[BLYP+D3] Al2 In1 Lu1 O6 (R3) (remark: doubtful: it includes the strain energy of another functional's geometry): enthalpy of mixing ΔH_mix from the R3c end members LuAlO3 and InAlO3 = 0.669 meV per atom